We ran r2SCAN ΔSCF on r2SCAN+rVV10 geometries on a surface Hf atom (bonded to 6 O, and to O of the adsorbate; 1.8 Å below the adsorbate-free surface's top heavy atom) beside the adsorbed product of the step O-SiH2(NHtBu)* + H2O → O-SiH2(OH)* + tBuNH2 (earlier: SiH2(NHtBu)2 binds at O-H and loses NHtBu as tBuNH2) on hydroxylated monoclinic HfO2(-111), with 2.3 terminal OH and 2.3 bridging OH per nm² (coverage 0.76 per nm²) (remark: its lab check passed, but had no case like this; the product may have lower forms; less sure for a transition metal in a compound) and found that its ΔE_B(Hf 4f7/2) relative to the substrate line is 0.17 eV, its initial-state component of the Hf 4f7/2 binding energy shift with respect to the substrate line is 0.04 eV and its final-state contribution to the Hf 4f7/2 core-level shift relative to the substrate peak is 0.13 eV.